Computed values

Formula & System & Functional & Remark & Core-level N 1s binding energy (from the Fermi level, calibrated to one measured line) [eV] & Core-level N 1s binding-energy shift (relative to the mean line inside the electrode without the defect) [eV] & Initial-state part of the N 1s shift (relative to the mean line inside the electrode without the defect) [eV] & Final-state (screening) part of the N 1s shift (relative to the mean line inside the electrode without the defect) [eV] \\
\hline
orthorhombic Hf0.5Zr0.5O2 between TiN(111) electrodes with 5.6 more O per nm² & N atom (bonded to 5 Ti at 1.96 to 2.11 Å; 2.2 Å from the defect's centre; 1.1 Å into the electrode from the electrode's outer plane that the polarization points towards) at a Ti vacancy (2.3 Å into the electrode from the electrode's outer plane that the polarization points towards) in a stack & PBEsol ΔSCF on r2SCAN geometries & atoms' shifts narrowly missed their lab check; one small model of the interface; the oxide has a head-to-head domain wall & 397.31 & 0.07 & -0.06 & 0.13 \\